{"formula": "Ag(111) on MgTiO3(0001) (ilmenite structure)", "xc": "r²SCAN+rVV10 with HSE06 band edges", "n-SBH [eV]": 2.48}
{"formula": "BeP₂ (110) [C2/c] on an AlSb (110) [F4̄3m] substrate", "xc": "r²SCAN+rVV10 with HSE06 band edges", "hole barrier from the film into the substrate [eV]": -0.393, "electron barrier from the substrate into the film [eV]": -0.399}
{"formula": "Cs₂PtC₂ (101̄0) [P3̄m1] on CuGaS₂ (110) [I4̄2d], coincidence cell 2", "xc": "r²SCAN+rVV10", "work of interfacial separation [J m⁻²]": 0.293, "minimum interfacial distance [angstrom]": 3.47, "interface dipole [eV]": -1.91}
{"formula": "CsPbBr₃ (010) [Pnma] on a CdP₂ (100) [Pna2₁] substrate", "xc": "r²SCAN+rVV10 with HSE06 band edges", "hole barrier from the film into the substrate [eV]": -0.326, "electron barrier from the substrate into the film [eV]": -0.776}
{"formula": "CaMgC₂O₆ (101̄4) [R3̄] on AgI (111)A [F4̄3m], coincidence cell 2", "xc": "r²SCAN+rVV10", "work of interfacial separation [J m⁻²]": 0.395, "minimum interfacial distance [angstrom]": 2.47, "interface dipole [eV]": -0.564}
{"formula": "PbTiO₃ (100) [P4mm] on CaZrO₃ (010) [Pnma]", "xc": "r²SCAN+rVV10", "work of interfacial separation [J m⁻²]": 2.97, "minimum interfacial distance [angstrom]": 1.91, "interface dipole [eV]": 1.58}
{"formula": "Cr₂AlC (101̄0) [P6₃/mmc] on ZnSnSb₂ (110) [I4̄2d]", "xc": "r²SCAN+rVV10", "minimum interfacial distance [angstrom]": 2.24, "interface dipole [eV]": -0.0573}
{"formula": "Na (110) [Im3̄m] on MoTe₂ (001) [P2₁/m]", "xc": "r²SCAN+rVV10", "work of interfacial separation [J m⁻²]": 0.872, "minimum interfacial distance [angstrom]": 3.04, "contact potential difference [eV]": -1.77}